| compound | method | closest Ni contact distance at the base of the step [angstrom] | Bader partial charge at the base of the step [e] | magnitude of the Hirshfeld spin moment at the step's foot [μ_B] |
|---|---|---|---|---|
| a single Mg adatom at a close-packed step of Ni(100) | RPBE | 2.61 | 1.29 | 0.07 |